Computed values

With r²SCAN, we obtain for a Si dangling bond (backed by two N and one O) with added Br near the interface of SiO2 on Si3N4 (0.7 angstroms inside the Si3N4 (amorphous) from interface 2) (remark: one site in one model; the site was built around H, so may be tight; a lower structure may be missing; not checked against measurements) a passivation reaction energy (negative if exothermic) exchanging atoms with Br2 molecules (Fermi level at mid-gap of amorphous Si3N4) of -2.15 eV and a passivation reaction energy (negative if exothermic) from HBr, releasing 1/2 H2 (Fermi level at mid-gap of amorphous Si3N4) of -1.62 eV.